With PBEsol+DMFT at 600 K, paramagnetic, we obtain for monoclinic K2MnO4 (potassium manganate) (No. 12) (double counting: following, kelvin: 600) a max. local √⟨m_z²⟩ (DMFT) of 1.91 μB. With PBEsol+DMFT at 600 K, paramagnetic, we obtain for flinkite (Mn3(AsO4)(OH)4) a max. local √⟨m_z²⟩ (DMFT) of 4.87 μB, a largest long-lived local moment along one axis in paramagnetic DMFT of 4.9 μB and a PM-phase electronic gap within DMFT of 3.1 eV. Calculations on Rb2Mn3O4 (C2/c) with PBEsol+DMFT at 600 K, paramagnetic yield a max. local √⟨m_z²⟩ (DMFT) of 4.80 μB, a largest long-lived local moment along one axis in paramagnetic DMFT of 4.8 μB and a PM-phase electronic gap within DMFT of 2.5 eV. With PBEsol+DMFT at 600 K, paramagnetic, we obtain for CaCoSi2O6 pyroxene a max. local √⟨m_z²⟩ (DMFT) of 2.90 μB, a largest long-lived local moment along one axis in paramagnetic DMFT of 2.9 μB and a PM-phase electronic gap within DMFT of 4.5 eV. With PBEsol+DMFT at 600 K, paramagnetic, we obtain for rhombohedral Tl2Mn3Br8 (No. 166) a max. local √⟨m_z²⟩ (DMFT) of 4.87 μB, a largest long-lived local moment along one axis in paramagnetic DMFT of 4.9 μB and a PM-phase electronic gap within DMFT of 4.1 eV. Calculations on trigonal TmCrTeO6 (No. 163) with PBEsol+DMFT at 600 K, paramagnetic (remark: 4f moments left out; 4f levels left out) yield a max. local √⟨m_z²⟩ (DMFT) of 3.07 μB, a largest long-lived local moment along one axis in paramagnetic DMFT of 2.9 μB and a PM-phase electronic gap within DMFT of 3.1 eV. Calculations on orthorhombic Y2FeSbO7 (No. 74) with PBEsol+DMFT at 600 K, paramagnetic yield a max. local √⟨m_z²⟩ (DMFT) of 4.73 μB, a largest long-lived local moment along one axis in paramagnetic DMFT of 4.7 μB and a PM-phase electronic gap within DMFT of 2.5 eV. Calculations on KCuF3 (P4/mbm) with PBEsol+DMFT at 600 K, paramagnetic yield a max. local √⟨m_z²⟩ (DMFT) of 0.98 μB and a largest long-lived local moment along one axis in paramagnetic DMFT of 1.0 μB.